DFT results

Calculations on SiH3SiH2 on acac-precovered Ir(111) (3.1 acac/nm²) (1.61 nm² cell, acac: acetylacetonate) with RPBE//rev-vdW-DF2 (remark: the same calculation in rev-vdW-DF2 missed its lab check on clean surfaces; the layer rearranges into a higher form than its reference, and a lower one may exist; the layer has a lower arrangement that the search missed; the search may have missed a lower arrangement of the layer) yield a formation energy ΔEf with respect to gaseous SiH4 and H2 of 0.50 eV. With hybrid DFT (HSE06), we obtain for Si• with Ge, O and Si back bonds near the interface of HfO2/SiO2 on Si0.75Ge0.25(001) coherently strained to Si (0.6 Å into the Si0.75Ge0.25 from interface 1, the upper (001) face of Si0.75Ge0.25 against SiO2, total charge 0, reaction: Si-H → bare Si + H on a nearby anion) (remark: one path at one site in one model; the products have a lower arrangement; this method missed its lab check) an Ea,rev of 0.13 eV and a ΔE = E_final − E_initial of 3.18 eV. Calculations on the gas-phase dissociation Ga(EtCp)Me → GaMe + EtCp with B2GP-PLYP-D3(BJ)//ωB97X-D3(BJ) (remark: not checked against measurements) yield a bond dissociation energy D_0 of 1.31 eV. Calculations on a Zn atom (neighbours O at 1.89 and 1.90 Å; nearest metal Zn at 2.63 Å; 1.75 Å from the defect) with the most spin in its sphere at an O vacancy holding one H (charge 0; as H on metal; the missing O was bonded to 1 Ga and 3 Zn; nearest metals Zn at 1.6 Å, Zn at 1.7 Å, Zn at 1.8 Å, Zn at 3.5 Å and Zn at 3.5 Å) in In-Ga-Zn oxide (amorphous, 1:3:6 metal atomic ratio) with LAK on r2SCAN geometries (remark: a learned potential made the glass; this form is never the stable one in HSE06) yield a s contribution to the local spin moment in the PAW sphere of 0.104 electrons, a p-orbital spin population in the atom's PAW sphere of 0.076 electrons and a d-orbital spin population in the atom's PAW sphere of 0.001 electrons. Calculations on the gas-phase dissociation ScCl2(OEt)⁻ → ScCl(OEt)⁻ + Cl with ωB97M-V//ωB97X-D3(BJ) (remark: not checked against measurements) yield a dissociation energy at 0 K of 5.47 eV. Calculations on a V_O–2H complex in amorphous InGaZnO4 (quench rate 270 K/ps) (mean value over the sites) with HSE06 (relaxed in HSE06) (remark: a learned potential made the glass; not checked against measurements; a larger cell would probably lower r2SCAN's barrier at some sites) yield a H2 formation barrier from two metal-bound H (lowest single hop, charge state 0) of 1.69 eV. With B2GP-PLYP-D3(BJ)//ωB97X-D3(BJ), we obtain for the gas-phase dissociative electron attachment e⁻ + Zr(SiMe3)Cl3 → Zr(SiMe3)Cl2 + Cl⁻ (remark: not checked against measurements) a thermodynamic threshold energy at 0 K of 1.83 eV. With hybrid DFT (HSE06), we obtain for O-deficient, Cr-doped monoclinic Hf0.5Zr0.5O2 (P21/c), 18.8% of cation sites holding Cr and 4.69% of O sites empty for charge neutrality (stress-free, Hf13Zr13Cr6O61 SQS supercell, one configuration) (remark: not checked against measurements) an orientationally averaged ε∞ of 4.42. Calculations on the reaction Rh(acac)(cod)* → Rh(cod)* + acac* on Rh(111) (acac: acetylacetonate, cod: 1,5-cyclooctadiene) with rev-vdW-DF2 (remark: this method puts whole depositions too far uphill) yield a ΔE_rxn (species adsorbed separately) of 0.01 eV. Calculations on an O atom (bonded to 3 Ga; 2.63 Å from the defect) at interstitial H (charge -1; as H on metal; nearest metals Ga at 1.6 Å, Ga at 2.2 Å, Ga at 2.5 Å, Ga at 2.6 Å and Ga at 3.2 Å) in amorphous Ga2O3 with DFT (r2SCAN) (remark: not checked against measurements; a learned potential made the glass; usually not the lowest form at this charge; includes a lasting rearrangement of the glass; without the cell's charged background, about 0.2 eV higher per unit of positive charge; with the core hole its sign may differ) yield a ΔEB(O 1s, initial state) with respect to the pristine-film O average of 0.07 eV and an O 1s BE shift (initial state only, same atom, defective minus pristine) of -0.06 eV. Calculations on the reaction [C5H7O2]* + MoO2Cl2 → Cl* + [C5H7O2]MoO2Cl* at a full inhibitor layer of acetylacetone (enol) (bound by Hacac → C5H7O2* + ½ H2; 2.7 per nm²) on clean (111) facet of Cu (surface cell area 1.48 nm², p = 10 Pa) with transition-state theory on r2SCAN+rVV10 (remark: not checked against measurements; the adsorbed precursor is ionized, so this holds only at about one per cell; the product can fall back, so it assumes a further step that takes 1 s; with estimated vibrations) yield a log10 of the net turnover frequency in s⁻¹ at 250 °C, neglecting competing reactions of -0.1, a log10 of the net turnover frequency in s⁻¹ at 400 °C, neglecting competing reactions of -3.0 and a log10 of the net turnover frequency in s⁻¹ at 550 °C, neglecting competing reactions of -4.7. With LC-ωPBE-D3(BJ)/SMD//B3LYP-D4, we obtain for the breaking of the In-Sb bond in a cluster model of InSb, In(OH)2(H2O)-SbH2, on reaction with OH⁻ in the aqueous phase (explicit solvation by 3 extra waters, 1 molar etchant, hydrolytic mechanism) (remark: this method missed its lab check; includes the metal's uptake of water; the metal may hold too few waters) a relative Gibbs energy of the pre-reactive complex (25 °C, separated reactants as zero) of -30.5 kJ/mol, a Gibbs energy of the intermediate relative to the separated reactants (with the bond broken and no new group other than water on the metal, 25 °C) of 61.2 kJ/mol, a relative free energy of the second transition structure (H transfer) at 25 °C, with the sum of the isolated reactants set to zero of 90.3 kJ/mol and a Gibbs energy ΔG of the post-reactive complex relative to the reactants at infinite separation (25 °C) of 18.0 kJ/mol. Calculations on a Si dangling bond (backed by three Si, a model of the Pb1 centre) with added OH near the interface of SiO2 on Si(001) (0.7 Å into the Si from interface 2) with DFT (r2SCAN) (remark: one site in one model; the site was built around H, so may be tight; a lower structure may be missing; not checked against measurements) yield an E_bind (>0 = bound) relative to free OH•, charge 0 before and after of 4.71 eV, a binding energy (positive if bound) relative to a free OH radical (Fermi level at the VBM of Si) of 4.71 eV, a binding energy (positive if bound) relative to a free OH radical (Fermi level at mid-gap of Si) of 4.71 eV and a binding energy (positive if bound) relative to a free OH radical (Fermi level at the CBM of Si) of 4.65 eV. Calculations on the gas-phase silylation reaction SiH(CH3)3 + Si2H6 → CH3SiH(CH3)SiH3 + SiH3CH3 with CCSD(T)//ωB97X-D3(BJ) (remark: not checked against measurements) yield a H(TS) − H(separated reactants) at 298 K on the singlet (S = 0) surface of 357.1 kJ/mol. Calculations on the reaction [C6H6N]* + Mo(CO)6 → [C6H6N]Mo(CO)5* + CO at a full inhibitor layer of aniline (bound by aniline + OH* → C6H6N* + H2O; 4.5 per nm²), less one molecule per cell, on OH-terminated amorphous Al2O3 (7.2 OH nm⁻²) (lateral cell area: 1.11 nm²) with rev-vdW-DF2//r2SCAN+rVV10 (remark: not checked against measurements; one patch of a glass that a learned potential made; the slab has a lower form) yield an ETS relative to the separated reactants of 1.44 eV, a reaction barrier from the adsorbed state of 1.86 eV, an energy change of reaction from isolated reactants to adsorbed products of 0.76 eV and an overall reaction energy, separated reactants to separated products of 0.76 eV. Calculations on polar orthorhombic (Pca21) ZrO2 with Ca on 3.12% of the cation sites and Nb on 6.25% of the cation sites (stress-free, one quasi-random Zr29Nb2CaO64 cell, single domain, axis 1 the long one and 3 along the polarization as counted from fluorite) with r2SCAN+rVV10 (remark: not checked against measurements) yield a piezoelectric charge constant d33 of -2.6 pm/V, a piezoelectric charge constant d31 of -3.2 pm/V, a piezoelectric charge constant d32 of -3.2 pm/V, a piezoelectric charge constant d15 of -2.9 pm/V, a piezoelectric charge constant d24 of 9.3 pm/V and a piezoelectric strain coefficient d33,f of a laterally clamped film, along c of -4.53 pm/V.